Simulation summary

tetragonal Zr$_{2}$AuAg in P4mm
functional: HSE06 hybrid DFT
remark: doubtful: it includes the strain energy of another functional's geometry
energy of formation: -0.4 eV per atom

tetragonal LaTi$_{2}$Ga$_{4}$(100) surface in I4/mmm, 13.7 Å slab
functional: HSE06 hybrid DFT
density of states within about 0.2 eV of the Fermi level: 0.728 states/eV per atom

trigonal Ta$_{3}$Cu$_{2}$Al$_{3}$ in P3m1
functional: DFT (PBEsol)
remark: without LO-TO splitting
top optical phonon: 345 cm⁻¹

trigonal Co$_{2}$AlSi$_{2}$ in P$\bar{3}$m1, Pt at the Co position, substitution level 1/12
functional: AM05
density of states within about 0.4 eV of the Fermi level: 0.289 states/eV per atom

monoclinic Ba$_{3}$IrO$_{6}$(010) surface in C2/m, 6.0 Å slab
functional: r2SCAN meta-GGA
remark: not the ground state
net moment: 0.3 μB per atom

cubic osmium monosilicide in Pm$\bar{3}$m, neutral Si vacancy, supercell of 32 atoms, under silicon-rich conditions
functional: vdW-DF-cx
remark: doubtful: it includes the strain energy of another functional's geometry
defect formation energy: 2.0 eV

Ti3WRu4 in R-3m, (11-20) surface, 4.3 Å film
functional: HSE06 hybrid DFT
remark: doubtful: it includes the strain energy of another functional's geometry
surface energy: 2.5 J/m²

ThFeH6 in R-3m, Lu substituting for Th, 1 in 4
functional: DFT (PBEsol)
lattice constant a: 4.353 Å
lattice constant c: 10.66 Å
mean distance from the doped site to its 12 nearest neighbours: 2.346 Å
change in volume per atom: -1.675 %

tetragonal Mg$_{4}$Ag$_{4}$Bi$_{3}$Sb in I4mm
functional: r2SCAN meta-GGA
energy of formation: -0.1 eV per atom

monoclinic ordered Mg$_{0.5}$Zn$_{0.5}$S$_{0.5}$Se$_{0.5}$ in Cm, Cu at the Zn position (site 1 of 3), substitution level 1/9
functional: r2SCAN0
calculated widest gap near the Fermi level: 2.019 eV
net spin moment of the cell: 1 μB
largest spin moment on one atom: 0.531 μB

monoclinic Zr$_{4}$CS in P2/m
functional: r2SCAN meta-GGA
density of states within about 0.4 eV of the Fermi level: 0.608 states/eV per atom
shear modulus (Hill average): 62.97 GPa
Young's modulus (Hill average): 161.7 GPa
Poisson's ratio (Hill average): 0.284
longitudinal speed of sound in a polycrystal: 5.896 km/s
transverse speed of sound in a polycrystal: 3.237 km/s

CrIr2Rh in I-4m2, neutral Rh vacancy, 32-atom cell, from the pure elements
functional: r2SCAN meta-GGA
defect formation energy: 2.5 eV

tetragonal V$_{3}$W$_{3}$N$_{4}$(110) surface in P4mm, 8.2 Å slab
functional: rev-vdW-DF2
density of states within about 0.2 eV of the Fermi level: 0.677 states/eV per atom

monoclinic TaTi$_{7}$Si$_{7}$Ge in Pm, neutral Si vacancy (site 3 of 7), relative to the pure elements, supercell of 32 atoms
functional: PET-OMat-S (machine-learned potential)
defect formation energy: 1.7 eV

CaMgPt$_{2}$Al, (100) slab, approximately 10 Å thick, with Ga on the outermost Al sites
functional: HSE06 hybrid DFT
remark: doubtful
density of states within about 0.2 eV of the Fermi level: 0.343 states/eV per atom

tetragonal Zn$_{3}$SSe$_{2}$(100) surface in I$\bar{4}$m2, 5.9 Å slab
functional: DFT (PBEsol)
surface energy: 0.5 J/m²

tetragonal TaPd(110) surface in P4/mmm, 7.9 Å slab
functional: DFT-LDA
work function: 4.6 eV

tetragonal Mg$_{2}$Pt$_{4}$AlSi$_{3}$ in P$\bar{4}$m2, neutral Al vacancy, relative to the pure elements, supercell of 40 atoms
functional: r2SCAN meta-GGA
defect formation energy: 1.5 eV

full-Heusler MgPd$_{2}$Sb(110) surface, 9.1 Å slab
functional: r2SCAN meta-GGA
remark: doubtful
density of states within about 0.2 eV of the Fermi level: 0.315 states/eV per atom

tetragonal Ti$_{2}$MnIr$_{2}$CuGa$_{2}$ in P$\bar{4}$m2, neutral Ir on the Cu site, calculated in a cell of 32 atoms
functional: HSEsol
density of states within about 0.4 eV of the Fermi level: 0.233 states/eV per atom

AlNbO4 in C2/c
functional: SevenNet-0 (machine-learned potential)
lowest optical phonon at the zone centre (negative if imaginary): 149.6 cm⁻¹

monoclinic Sc$_{5}$Fe(110) surface in C2/m, 12.2 Å slab
functional: r2SCAN+rVV10
surface energy: 1.7 J/m²

Zr2Al3 in P4/m, (110) surface, 18.7 Å film
functional: HSE06 hybrid DFT
density of states within about 0.2 eV of the Fermi level: 0.478 states/eV per atom

orthorhombic ordered Sc$_{0.5}$In$_{0.5}$N in Pmmm, neutral Li interstitial, relative to the pure elements, supercell of 24 atoms
functional: r2SCAN meta-GGA
defect formation energy: 2.6 eV

tetragonal Hf$_{2}$CN(110) surface in P4/nmm, 11.4 Å slab
functional: AM05
work function: 2.7 eV

rhombohedral Rh$_{2}$Pd$_{3}$(10$\bar{1}$1) surface in R$\bar{3}$m, 9.4 Å slab
functional: DFT (PBEsol)
calculated band gap: 0.0 eV

trigonal Ge$_{5}$Si in P31m, As at the Si position, dopant: As, 25%
functional: SCAN
calculated gap between filled and empty levels: 0.000 eV

ScNi2Al2 in P4/nmm, Ta substituting for Sc, 1 in 8
functional: HSE06 hybrid DFT
remark: doubtful: it includes the strain energy of another functional's geometry
substitution energy: 1.6 eV

triclinic MgBi$_{4}$O$_{8}$ in P1, As at the Bi position (site 3 of 4), substitution level 1/8
functional: PET-MAD-S 1.6 (machine-learned potential)
substitution energy: -2.4 eV

tetragonal Hf$_{2}$Co$_{2}$Au(101) surface in P4/mbm, 10.2 Å slab
functional: r2SCAN meta-GGA
surface energy: 2.1 J/m²

rhombohedral YSc$_{5}$InN$_{7}$ in R3m
functional: DD-PBE0
calculated widest gap near the Fermi level: 0.998 eV
calculated gap between filled and empty levels: 0.998 eV

tetragonal Al$_{5}$N$_{4}$P in I$\bar{4}$m2, neutral interstitial N, calculated in a cell of 50 atoms
functional: HISS
density of states within about 0.4 eV of the Fermi level: 0.054 states/eV per atom